Calculated properties

Q: What does MACE-MPA-0 (machine-learned potential) give for Sn2CaBaO6 (Imm2)?
A: The lowest optical phonon at the zone centre (negative if imaginary) is -87.01 cm⁻¹.

Q: What does PBE+D3(BJ) give for GePN3 (Amm2)?
A: The lowest optical phonon at the zone centre (negative if imaginary) is -79.95 cm⁻¹.

Task: estimate the PET-OMAD-S (machine-learned potential) result for HfWCN (P3m1).
Answer: lowest optical phonon at the zone centre (negative if imaginary) 124.0 cm⁻¹

Q: What does vdW-DF-C09 give for MoSi2-type Hf2Cu (I4/mmm)?
A: The lowest optical phonon at the zone centre (negative if imaginary) is 127.8 cm⁻¹.